DFT results

- Zr<sub>5</sub>In in #65: GGA-PBEsol density 7.222 g/cm³, mean distance to the nearest neighbour 3.104 Å, lattice constant a 4.405 Å, lattice constant b 13.62 Å, lattice constant c 4.376 Å, mean distance from the Zr site to its 12 nearest neighbours 3.141 Å
- Ni<sub>3</sub>AgCu<sub>2</sub>In<sub>2</sub> in #160: r²SCAN density 9.586 g/cm³, mean distance to the nearest neighbour 2.550 Å, lattice constant a 4.272 Å, lattice constant c 21.07 Å, mean distance from the In site to its 14 nearest neighbours 2.796 Å
- InAl<sub>3</sub>O<sub>6</sub> in #12: r²SCAN density 4.516 g/cm³, mean distance to the nearest neighbour 1.827 Å, lattice constant a 10.68 Å, lattice constant b 3.181 Å, lattice constant c 6.639 Å, β of the conventional cell 108.1 °
- CeRu4Sb12 in Im-3: GGA-PBEsol density 8.420 g/cm³, mean distance to the nearest neighbour 2.647 Å, lattice constant a 9.248 Å, mean distance from the Ce site to its 12 nearest neighbours 3.456 Å [observed: a = 9.266 Å (filled skutterudite)]
- H<sub>5</sub>PCl<sub>2</sub> in #44: rev-vdW-DF2 density 1.211 g/cm³, mean distance to the nearest neighbour 1.467 Å, lattice constant a 6.089 Å, lattice constant b 6.870 Å, lattice constant c 7.008 Å, mean distance from the P site to its 4 nearest neighbours 1.424 Å
- H<sub>8</sub>Zn<sub>3</sub>P<sub>2</sub>O<sub>12</sub> in #14: HSE06 density 3.321 g/cm³, mean distance to the nearest neighbour 1.331 Å, lattice constant a 9.398 Å, lattice constant b 4.697 Å, lattice constant c 10.47 Å, β of the conventional cell 97.42 ° [observed: H8Zn3P2O12 (hopeite, Pnma): density 3.04 g/cm³]
- NiAg<sub>3</sub> in #139: r²SCAN density 10.23 g/cm³, lattice constant a 3.984 Å, lattice constant c 7.822 Å
- Ru<sub>4</sub>Fe<sub>2</sub>NiAl<sub>7</sub> in #12: GGA-PBEsol density 7.188 g/cm³, mean distance to the nearest neighbour 2.504 Å, lattice constant a 12.34 Å, lattice constant b 4.163 Å, lattice constant c 8.810 Å, β of the conventional cell 128.8 °